Simulation summary

With r2SCAN + SOC, we obtain for C2H12MoN6O4 (space group P21/m) a band gap E_g including spin-orbit coupling (r2SCAN) of 4.65 eV.
With r2SCAN meta-GGA, we obtain for Na4GaRh3S8 (space group R-3m, no. 166) a m_e* in the ab plane of 0.41 mₑ and a m_e* along c of 0.90 mₑ.
With r2SCAN meta-GGA, we obtain for CsRbSiO3 (space group C2/m) a formation energy per atom of -2.5 eV per atom.
With r2SCAN+rVV10, we obtain for C11H12Cl3NO3 (space group P-1, no. 2) a V/N of 11 Å³/atom.